First-principles data

DFT-r2SCAN run on Ti6GeC3 (space group P21/m, no. 11) finished: principal component of the electric field gradient at the germanium site = 14.4 ×10²¹ V/m², ηQ(Ge) = 0.39, modulus of the germanium nuclear quadrupole coupling e²Qq/h = 68.4 MHz, highest ν_NQR(Ge) = 11.3 MHz
DFT-r2SCAN run on AuRhNi2 (space group P4/mmm, no. 123) finished: NN Ni–Rh separation = 2.56 angstrom, NN Ni–Au separation = 2.71 angstrom
DFT-r2SCAN run on WCaB4 (space group P6/mmm, no. 191) finished: unscreened free-carrier plasma energy ħω_p = 4.84 eV, smallest principal Drude plasma energy ħω_p = 2.72 eV, lowest plasmon energy ħω_pl = 20.28 eV, −Re(ε)/Im(ε) at a wavelength of 633 nm = 0.07, solar absorptance of an opaque sample = 45 %, visible light transmittance of a 10 nm film = 36 %
DFT-r2SCAN run on C12H12N2O2 (space group C2/c, no. 15) finished: r2SCAN gap without SOC = 2.84 eV
r2SCAN+rVV10 run on Pt3MgBa2Sb4 (space group P-4m2, no. 115) finished: optical dielectric constant (real part, 633 nm) = 3.1, imaginary part of the dielectric function at 633 nm = 8.9
r2SCAN+rVV10 run on CsAgPaS3 (space group Cmcm) finished: volume = 27.7 Å³ per atom
r2SCAN+rVV10 run on Cs2HgU3S8 (space group Cm) finished: magnetization M = 0.29 μB per atom
DFT-r2SCAN run on Hf3Zn3N (space group Fd-3m) finished: hafnium 5d occupation number per atom = 3.2, normalized first moment of the occupied Hf 5d projected density of states about EF = -2.44 eV, zinc 3d occupation number per atom = 9.9, normalized first moment of the occupied Zn 3d projected density of states about EF = -7.50 eV, nitrogen 2p occupation number per atom = 4.1, normalized first moment of the occupied N 2p projected density of states about EF = -5.39 eV
DFT-r2SCAN run on MgNi2H3 (space group Cmce) finished: interband ε2 at 0.5 eV = 8.7, interband ε2 at 0.75 eV = 7.3, interband ε2 at 1 eV = 7.8, interband ε2 at 1.25 eV = 6.7, interband ε2 at 1.5 eV = 6.0, interband ε2 at 2 eV = 5.4
DFT-r2SCAN run on AgPtCa (space group Imma, no. 74) finished: bulk modulus K = 102 GPa
r2SCAN+U shifted to the HSE06 gap run on CaNi2P4O14 (space group P1, no. 1) finished: principal refractive index at 589 nm (36° from b) = 1.16, principal refractive index at 589 nm (34° from a) = 1.77, refractive index at 42° from [001] at a wavelength of 589 nm = 1.99
DFT-r2SCAN run on Cd3BO7P (space group Pna21, no. 33) finished: formation energy from the elements = -2.00 eV per atom